Calculated properties

1. ω-Fe in P6/mmm: r²SCAN density of states within about 0.2 eV of the Fermi energy 0.657 states/eV per atom, average Fermi velocity 4.564 10⁵ m/s, spin polarization near EF -60.03 %, largest local spin magnetic moment μ_spin 2.970 μB; vs measured: Fe (γ (fcc)): ordered moment 0.7 μB (for Fe, precipitates in fcc copper, 1.5-4.6 K, neutron diffraction)
2. Ag3AsSe4 in P-43m: GGA-PBEsol density of states within about 0.2 eV of the Fermi energy 0.484 states/eV per atom, isotropic shear modulus μ (Hill approximation) 10.39 GPa, VRH Young's modulus 29.40 GPa, elastic stiffness constant C11 65.22 GPa, elastic stiffness constant C12 54.25 GPa, elastic stiffness constant C44 15.90 GPa
3. tetragonal CoPtSi4 in P4/mmm, at 9 GPa: HSE density of states within about 0.2 eV of the Fermi energy 0.198 states/eV per atom
4. CaRu2GeAs in I4mm, +1% biaxial strain in the (100) plane, other dimensions held: LDA density of states within about 0.2 eV of the Fermi energy 0.544 states/eV per atom
5. monoclinic MoAlOCl4 in C2, constrained to the MoTlOCl4 lattice: r2SCAN+rVV10 density of states within about 0.2 eV of the Fermi energy 0.079 states/eV per atom, spin polarization near EF 100 %, largest local spin magnetic moment μ_spin 1.906 μB
6. tetragonal Co2RuSi2 in I4/mmm, (001) biaxial strain, ε = -1%: LDA density of states within about 0.2 eV of the Fermi energy 1.217 states/eV per atom
7. tetragonal CdZn2WAs4 in I-42m, constrained to the MgZn2WAs4 lattice: r²SCAN density of states within about 0.2 eV of the Fermi energy 0.137 states/eV per atom
8. Ta5Pt in C2/m, +1.5% biaxial strain in the (100) plane, other dimensions held: AM05 density of states within about 0.2 eV of the Fermi energy 0.696 states/eV per atom
9. ScW5 in Cmmm: WC density of states within about 0.2 eV of the Fermi energy 0.629 states/eV per atom
10. cubic W3Ta in Pm-3n: HSE density of states within about 0.2 eV of the Fermi energy 0.540 states/eV per atom
11. rhombohedral Ca2Mg3Cu in R-3m: HSE density of states within about 0.2 eV of the Fermi energy 0.601 states/eV per atom
12. CoN in F-43m, -4.5% uniaxial strain along [110], other dimensions held: TM density of states within about 0.2 eV of the Fermi energy 0.702 states/eV per atom, average Fermi velocity 4.924 10⁵ m/s, energy relative to the unstrained structure 21.12 meV per atom, longitudinal stress in uniaxial tension (+) or compression (−) -16.11 GPa